Computed values

At the PBE+D3(BJ) level, monoclinic W4SeTe7 (Pm) (+3% biaxial (001) strain at constant perpendicular cell length) shows an electronic density of states near the Fermi level (within about 0.4 eV) of 0.319 states/eV per atom and a mean in-plane normal stress in the tension-positive convention of 5.302 GPa.
At the rSCAN level, trigonal NbSiC2 (P3m1) shows an electronic density of states near the Fermi level (within about 0.4 eV) of 0.338 states/eV per atom.